{"compound": "AlN(0001), with three F for every four top Al atoms", "system": "surface Al atom (bonded to 3 N, and to O of the adsorbate; 1.8 Å below the adsorbate-free surface's top heavy atom; Al-N 1.86 to 1.88 Å, Al-adsorbate O 1.93 Å) beside intact adsorbed acetylacetone (enol), coverage 1.00 per nm²", "method": "PBEsol ΔSCF on r²SCAN+rVV10 geometries", "remark": "its lab check passed, but had no case like this; the slab has an unscreened polarization field; the slab's own field lowers the top's lines by roughly 0.55 eV against the substrate's; its calibration, in a metal, may not carry over; a bond of the surface opens", "Al 2p3/2 core-level binding energy (CLBE, from the surface's pre-adsorption vacuum level, aligned to one measured peak) [eV]": 80.31}